Calculated properties

Task: estimate the rev-vdW-DF2 result for CHCN adsorbed on Co(0001).
Answer: smallest bond length between C of the adsorbate and Co of the surface 1.95 angstrom, smallest bond length between N of the adsorbate and Co of the surface 1.94 angstrom, length of the C–H bond in the adsorbed state 1.10 angstrom, length of the C–C bond in the adsorbed state 1.39 angstrom and length of the C–N bond in the adsorbed state 1.29 angstrom